Calculated properties

Crystal & System & Theory & Remark & Largest change in Mo-O bond length on adsorption [Å] \\
\hline
MoOCl4 adsorbed on bare CoSi2(111), ending in a Si-Co-Si trilayer & coverage 0.91 per nm², intact & r²SCAN+rVV10 & partly dissociated, with a bond stretched by over 18%; at best metastable, as a reacted form is lower in r2SCAN+rVV10 & 0.252 \\